First-principles data

| Formula | Space group | Case | Method | Remark | Result |
|---|---|---|---|---|---|
| orthorhombic HfTi2N2 (100) surface | Immm | d_slab = 9.3 Å | HSE06 | - | electronic DOS in a window of about ±0.2 eV centered on the Fermi energy 0.381 states/eV per atom |
| rhombohedral LaNi2Ga | R-3m | - | LDA | - | electronic DOS in a window of about ±0.2 eV centered on the Fermi energy 0.779 states/eV per atom; Fermi velocity averaged over the Fermi surface 3.694 10⁵ m/s |
| tetragonal YIr2GaSi | P4/nmm | - | HSE06 | - | electronic DOS in a window of about ±0.2 eV centered on the Fermi energy 0.451 states/eV per atom |
| Pt6AuCu5 | Immm | (001) surface, 11.6 Å film | HSE06 | doubtful | electronic DOS in a window of about ±0.2 eV centered on the Fermi energy 0.484 states/eV per atom |